hafnium(IV) oxide (space group Pca21), defect pair of a H interstitial and a Ti dopant on a Hf site, minimum-energy configuration at every charge state; hybrid DFT (HSE06) (remark: the supercell may bias an open shell's anisotropy; not checked against measurements); formation energy shift per percent of tensile biaxial (001) strain, q = -2, at EF = EV -12 meV/%; strain derivative of the defect formation energy under uniaxial tension along [100], charge state -2, Fermi level at the VBM 54 meV/%
hexagonal La2O3 (space group P-3m1), F on O's site next to Zr on La's site, in its lowest form at each charge; DFT (r2SCAN) (remark: the supercell may bias an open shell's anisotropy; not checked against measurements); formation energy shift per percent of tensile biaxial (001) strain, q = +1, at EF = EV 62 meV/%; strain derivative of the defect formation energy for uniaxial stress along [100] (tensile strain positive), charge state +1, EF at the VBM, minimum over defect orientations -31 meV/%; maximum strain derivative of the defect formation energy over orientations, uniaxial tension along [100], charge state +1, Fermi level at the VBM 41 meV/%
low quartz (silicon(IV) oxide), defect pair of a N dopant on an O site and a Ga dopant on a Si site, minimum-energy configuration at every charge state; hybrid DFT (HSE06) (remark: the supercell may bias an open shell's anisotropy; depends on the cell's size; not checked against measurements); formation energy shift per percent of tensile biaxial (001) strain, q = +1, at EF = EV -41 meV/%; strain derivative of the defect formation energy for uniaxial stress along [100] (tensile strain positive), charge state +1, EF at the VBM, minimum over defect orientations -97 meV/%; maximum strain derivative of the defect formation energy over orientations, uniaxial tension along [100], charge state +1, Fermi level at the VBM 76 meV/%
beta-trisilicon tetranitride, defect pair of a P dopant on a Si site and a Mg dopant on a Si site, minimum-energy configuration at every charge state; DFT (r2SCAN) (remark: the supercell may bias an open shell's anisotropy; not checked against measurements); strain derivative of the formation energy in charge state 0 under tensile biaxial strain in the (001) plane -160 meV/%; minimum ∂E_form/∂ε over orientations, uniaxial tension along [100] with lateral relaxation, charge state 0 -76 meV/%; highest slope of formation energy vs. tensile strain among defect orientations, uniaxial stress along [100], charge 0 -15 meV/%
rutile tin(IV) oxide (space group P42/mnm), Bi dopant on a Sn site, minimum-energy configuration at every charge state; DD-r²SCAN (remark: the supercell may bias an open shell's anisotropy; not checked against measurements); strain derivative of the formation energy in charge state 0 under tensile biaxial strain in the (001) plane -120 meV/%; strain derivative of the defect formation energy under uniaxial tension along [100], charge state 0 -24 meV/%
cubic Y2O3 (space group Ia-3), Al on Y's site next to Zr on Y's site, in its lowest form at each charge; DD-r²SCAN (remark: the supercell may bias an open shell's anisotropy; unreliable, as a carrier is only weakly bound; not checked against measurements); (dE_f/dε_∥)_min over orientations, (001) biaxial strain, tension positive, q = 0 63 meV/%; upper bound over defect orientations of the formation energy change per unit tensile biaxial strain in the (001) plane, defect charge 0 221 meV/%; minimum ∂E_form/∂ε over orientations, uniaxial tension along [110] with lateral relaxation, charge state 0 -25 meV/%; highest slope of formation energy vs. tensile strain among defect orientations, uniaxial stress along [110], charge 0 136 meV/%
alpha-aluminum(III) oxide, vanadium dopant on an Al site, minimum-energy configuration at every charge state; hybrid DFT (HSE06) (remark: the supercell may bias an open shell's anisotropy; not checked against measurements); formation energy shift per percent of tensile biaxial (001) strain, q = -1, at EF = EV -275 meV/%; strain derivative of the defect formation energy under uniaxial tension along [100], charge state -1, Fermi level at the VBM -96 meV/%
bixbyite diindium trioxide (space group Ia-3), defect pair of interstitial O and a Sn dopant on an In site, minimum-energy configuration at every charge state; DFT (r2SCAN) (remark: the pair may not be bound; the supercell may bias an open shell's anisotropy; not checked against measurements); minimum dE_f/dε over defect orientations for biaxial tensile strain in the (001) plane, q = +2, EF at the VBM -121 meV/%; maximum dE_f/dε over defect orientations for biaxial tensile strain in the (001) plane, q = +2, EF at the VBM -51 meV/%; strain derivative of the defect formation energy for uniaxial stress along [110] (tensile strain positive), charge state +2, EF at the VBM, minimum over defect orientations -89 meV/%; maximum strain derivative of the defect formation energy over orientations, uniaxial tension along [110], charge state +2, Fermi level at the VBM 14 meV/%
hafnium zirconate (space group Pc), defect pair of an O monovacancy and a La dopant on a Hf site, ordered alloy, lowest-energy configuration for each charge state; DFT (r2SCAN) (remark: the supercell may bias an open shell's anisotropy; not checked against measurements); strain derivative of the formation energy in charge state 0 under tensile biaxial strain in the (001) plane -154 meV/%; strain derivative of the defect formation energy under uniaxial tension along [100], charge state 0 -55 meV/%
β-gallium sesquioxide, defect pair of a Fe dopant on a Ga site and a Be dopant on a Ga site, minimum-energy configuration at every charge state; hybrid DFT (HSE06) (remark: the supercell may bias an open shell's anisotropy; not checked against measurements); strain derivative of the formation energy in charge state 0 under tensile biaxial strain in the (001) plane 193 meV/%; strain derivative of the defect formation energy under uniaxial tension along [100], charge state 0 26 meV/%
cubic scandium sesquioxide (space group Ia-3), defect pair of a Zr dopant on a Sc site and a F dopant on an O site, minimum-energy configuration at every charge state; DFT (r2SCAN) (remark: the supercell may bias an open shell's anisotropy; not checked against measurements); minimum dE_f/dε over defect orientations for biaxial tensile strain in the (001) plane, q = -1, EF at the VBM -130 meV/%; maximum dE_f/dε over defect orientations for biaxial tensile strain in the (001) plane, q = -1, EF at the VBM -118 meV/%; strain derivative of the defect formation energy for uniaxial stress along [110] (tensile strain positive), charge state -1, EF at the VBM, minimum over defect orientations -64 meV/%; maximum strain derivative of the defect formation energy over orientations, uniaxial tension along [110], charge state -1, Fermi level at the VBM -35 meV/%
baddeleyite (zirconium(IV) oxide), defect pair of an Y dopant on a Zr site and a F dopant on an O site, minimum-energy configuration at every charge state; HSEsol (remark: the supercell may bias an open shell's anisotropy; unreliable, as a carrier is only weakly bound; not checked against measurements); formation energy shift per percent of tensile biaxial (001) strain, q = -1, at EF = EV -137 meV/%; strain derivative of the defect formation energy under uniaxial tension along [100], charge state -1, Fermi level at the VBM -105 meV/%
rhombohedral perovskite lanthanum aluminium oxide, defect pair of a F dopant on an O site and a Ca dopant on a La site, minimum-energy configuration at every charge state; hybrid DFT (HSE06) (remark: rough, as the host's stress is far from linear; the supercell may bias an open shell's anisotropy; depends on the cell's size; not checked against measurements); formation energy shift per percent of tensile biaxial (001) strain, q = +1, at EF = EV 241 meV/%; strain derivative of the defect formation energy for uniaxial stress along [100] (tensile strain positive), charge state +1, EF at the VBM, minimum over defect orientations 18 meV/%; maximum strain derivative of the defect formation energy over orientations, uniaxial tension along [100], charge state +1, Fermi level at the VBM 118 meV/%
hafnon (hafnium(IV) silicate), Co dopant on a Hf site, minimum-energy configuration at every charge state; hybrid DFT (HSE06) (remark: the supercell may bias an open shell's anisotropy; not checked against measurements); strain derivative of the formation energy in charge state 0 under tensile biaxial strain in the (001) plane 110 meV/%; minimum ∂E_form/∂ε over orientations, uniaxial tension along [100] with lateral relaxation, charge state 0 31 meV/%; highest slope of formation energy vs. tensile strain among defect orientations, uniaxial stress along [100], charge 0 74 meV/%
sinoite (disilicon dinitride oxide), defect pair of an Al dopant on a Si site and an Al dopant on a Si site, minimum-energy configuration at every charge state; hybrid DFT (HSE06) (remark: the supercell may bias an open shell's anisotropy; not checked against measurements); formation energy shift per percent of tensile biaxial (001) strain, q = +1, at EF = EV -137 meV/%; strain derivative of the defect formation energy under uniaxial tension along [100], charge state +1, Fermi level at the VBM -70 meV/%
MgO (space group Fm-3m), Ti on Mg's site next to a vacancy of Mg, in its lowest form at each charge; hybrid DFT (HSE06) (remark: the supercell may bias an open shell's anisotropy; not checked against measurements); minimum dE_f/dε over defect orientations for biaxial tensile strain in the (001) plane, q = -1, EF at the VBM -64 meV/%; maximum dE_f/dε over defect orientations for biaxial tensile strain in the (001) plane, q = -1, EF at the VBM -22 meV/%; strain derivative of the defect formation energy for uniaxial stress along [110] (tensile strain positive), charge state -1, EF at the VBM, minimum over defect orientations -31 meV/%; maximum strain derivative of the defect formation energy over orientations, uniaxial tension along [110], charge state -1, Fermi level at the VBM -9 meV/%
rutile germanium(IV) oxide, Os dopant on a Ge site, minimum-energy configuration at every charge state; DFT (r2SCAN) (remark: the spin is unsure; the supercell may bias an open shell's anisotropy; not checked against measurements); formation energy shift per percent of tensile biaxial (001) strain, q = +1, at EF = EV -74 meV/%; strain derivative of the defect formation energy under uniaxial tension along [100], charge state +1, Fermi level at the VBM -20 meV/%
zirconium(IV) silicate (space group I41/amd), defect pair of a H interstitial and an Al dopant on a Si site, minimum-energy configuration at every charge state; DD-r²SCAN (remark: the supercell may bias an open shell's anisotropy; not checked against measurements); formation energy shift per percent of tensile biaxial (001) strain, q = +1, at EF = EV -84 meV/%; strain derivative of the defect formation energy for uniaxial stress along [100] (tensile strain positive), charge state +1, EF at the VBM, minimum over defect orientations -46 meV/%; maximum strain derivative of the defect formation energy over orientations, uniaxial tension along [100], charge state +1, Fermi level at the VBM -34 meV/%
cuprite (red copper oxide), defect pair of a N dopant on an O site and a N dopant on an O site, minimum-energy configuration at every charge state; DFT (r2SCAN) (remark: the spin is unsure; the supercell may bias an open shell's anisotropy; not checked against measurements); (dE_f/dε_∥)_min over orientations, (001) biaxial strain, tension positive, q = 0 -16 meV/%; upper bound over defect orientations of the formation energy change per unit tensile biaxial strain in the (001) plane, defect charge 0 47 meV/%; minimum ∂E_form/∂ε over orientations, uniaxial tension along [110] with lateral relaxation, charge state 0 -11 meV/%; highest slope of formation energy vs. tensile strain among defect orientations, uniaxial stress along [110], charge 0 10 meV/%